Formula & Space group & System & Functional & Remark & Total magnetization of the cell [μB] & Maximum local spin moment [μB] \\
\hline
cubic perovskite BaSnO$_{3}$ & - & $\mathrm{Ga_{Sn}}$, 1 in 8 & DFT-PBEsol & doubtful & 0.289 & 0.026 \\
TlTaF$_{6}$ & R-3, no. 148 & $\mathrm{Cd_{Tl}}$, 1 in 4 & DFT-PBEsol & - & 1 & 0.310 \\